First-principles data

Within DFT (r2SCAN), SrCd (space group Pm-3m) is found to have a CIELAB lightness L* of 82, a CIELAB a* of -2, a b* value of 1 and a metric chroma C*ab of 2.

trigonal CsCaNpCl₆ (space group P-31c) was studied in r²SCAN+rVV10, where its V/N equals 36.1 A^3/atom.

triclinic C₁₅H₉BrN₂O₃S (space group P-1) was studied in r²SCAN+rVV10 shifted to the HSE06 gap, where its E_onset (direct absorption, α = 1/μm) equals 3.14 eV, its calculated E_onset − Eg equals 0.21 eV, its E_onset (direct absorption, α = 10/μm) equals 3.40 eV, its coefficient of direct absorption for 589 nm light equals 0.00 per μm and its photovoltaic efficiency limit of a 0.5 μm film from direct optical transitions equals 3.4 %.

monoclinic LiAc₂MoO₆ (space group P2₁/c) was studied in hybrid DFT (HSE06), where its calculated E_gap equals 1.50 eV.